First-principles data

Within v2-sregTM, Bi substituting for Cu in CuCr2Te4 (I41/amd) (1 in 4) is found to have a density of states within about 0.4 eV of the Fermi energy of 0.303 states/eV per atom, a near-EF spin polarization of 36.90 %, a net μ_spin per cell of 22.71 μ_B and a largest atomic spin magnetic moment of 3.069 μ_B.
A neutral silicon-on-rhodium antisite defect (SiRh) in SrRh4Si3 (strontium rhodium silicide) (P4/mmm) (supercell of 32 atoms) was studied in HSE12s, where its density of states within about 0.4 eV of the Fermi energy equals 0.292 states/eV per atom.
Within r2SCAN, a titanium-for-hafnium substitution (TiHf) in Hf2Ge (hafnium germanide) (I4/mcm) (1/16 substitution) is found to have a density of states within about 0.4 eV of the Fermi energy of 0.398 states/eV per atom.
A scandium-for-zirconium substitution (ScZr) in TiP-type ZrP (dopant: Sc, 25%) was studied in LDA, where its density of states within about 0.4 eV of the Fermi energy equals 0.340 states/eV per atom.